Computed values

RuCoNi3Al5 (space group Amm2), -3% uniaxial strain along [010] by PBE -> computed electronic band gap 0.0 eV
Ge7C (space group Pmn21) by PBEsol -> computed electronic band gap 0.0 eV